Calculated properties

| formula | case | theory | remark | ⁷¹Ga QCC (C_Q) [MHz] |
|---|---|---|---|---|
| a-InGaZnO4 model prepared by cooling at 3 K/ps | Ga atom (bonded to 4 O at 1.82 to 1.90 Å), quenched sample no. 8, free of defects | LAK on r²SCAN geometries | such values missed their lab check; a learned potential made the glass | 13.6 |